Within r²SCAN, orthorhombic IrCu3 [Pnma] is found to have a Fermi velocity (RMS average) of 3.84 10⁵ m/s, a plasma frequency ωp along a of 3.53 eV, a plasma frequency along the b axis of 2.72 eV and a Drude plasma frequency for E ∥ c of 4.07 eV.

Within r²SCAN, niobium tin carbide MAX phase is found to have a Fermi velocity (RMS average) of 6.66 10⁵ m/s.

Ni2Ir [Immm] was studied in r²SCAN, where its Fermi velocity (RMS average) equals 3.96 10⁵ m/s, its plasma frequency ωp along a equals 6.74 eV, its plasma frequency along the b axis equals 4.57 eV and its Drude plasma frequency for E ∥ c equals 4.81 eV.

rhombohedral ScZr3N4 [R-3m] was studied in r²SCAN, where its Fermi velocity (RMS average) equals 8.35 10⁵ m/s, its plasma frequency ωp along a equals 7.20 eV, its plasma frequency along the b axis equals 7.20 eV and its Drude plasma frequency for E ∥ c equals 5.43 eV.

Within r²SCAN, VWB2 [Amm2] is found to have a Fermi velocity (RMS average) of 5.32 10⁵ m/s, a plasma frequency ωp along a of 5.94 eV, a plasma frequency along the b axis of 4.93 eV and a Drude plasma frequency for E ∥ c of 6.20 eV.

Within r²SCAN, hexagonal Nb2Co3Ge [P63/mmc] is found to have a Fermi velocity (RMS average) of 2.87 10⁵ m/s, a plasma frequency ωp along a of 2.44 eV, a plasma frequency along the b axis of 2.44 eV and a Drude plasma frequency for E ∥ c of 4.05 eV.

Zr4CuAl [I422] was studied in r²SCAN, where its Fermi velocity (RMS average) equals 2.45 10⁵ m/s, its plasma frequency ωp along a equals 2.12 eV, its plasma frequency along the b axis equals 2.12 eV and its Drude plasma frequency for E ∥ c equals 2.41 eV.

Within r²SCAN, WSi [P213] is found to have a Fermi velocity (RMS average) of 4.26 10⁵ m/s, a plasma frequency ωp along a of 4.12 eV, a plasma frequency along the b axis of 4.12 eV and a Drude plasma frequency for E ∥ c of 4.12 eV.

cubic CuAl [Pm-3m] was studied in r²SCAN, where its Fermi velocity (RMS average) equals 9.93 10⁵ m/s, its plasma frequency ωp along a equals 7.30 eV, its plasma frequency along the b axis equals 7.30 eV and its Drude plasma frequency for E ∥ c equals 7.30 eV.

Within r²SCAN, tetragonal SrMgIn3 [I-4m2] is found to have a Fermi velocity (RMS average) of 9.29 10⁵ m/s.

hexagonal SrMgGa4 [P6/mmm] was studied in r²SCAN, where its Fermi velocity (RMS average) equals 8.79 10⁵ m/s, its plasma frequency ωp along a equals 7.32 eV, its plasma frequency along the b axis equals 7.32 eV and its Drude plasma frequency for E ∥ c equals 4.69 eV.

cubic TiTaOs2 [Fm-3m] was studied in r²SCAN, where its Fermi velocity (RMS average) equals 4.02 10⁵ m/s, its plasma frequency ωp along a equals 4.59 eV, its plasma frequency along the b axis equals 4.59 eV and its Drude plasma frequency for E ∥ c equals 4.59 eV.

Within r²SCAN, HfZrN [Cmmm] is found to have a Fermi velocity (RMS average) of 4.86 10⁵ m/s, a plasma frequency ωp along a of 3.26 eV, a plasma frequency along the b axis of 3.02 eV and a Drude plasma frequency for E ∥ c of 5.34 eV.

Within r²SCAN, tetragonal MgHf3N4 [I4/mmm] is found to have a Fermi velocity (RMS average) of 9.04 10⁵ m/s, a plasma frequency ωp along a of 6.74 eV, a plasma frequency along the b axis of 6.74 eV and a Drude plasma frequency for E ∥ c of 4.54 eV.

Fe2P-type Pt2Ge was studied in r²SCAN, where its Fermi velocity (RMS average) equals 7.51 10⁵ m/s.

tetragonal Pt2AuZn [P4/mmm] was studied in r²SCAN, where its Fermi velocity (RMS average) equals 9.59 10⁵ m/s, its plasma frequency ωp along a equals 7.52 eV, its plasma frequency along the b axis equals 7.52 eV and its Drude plasma frequency for E ∥ c equals 7.21 eV.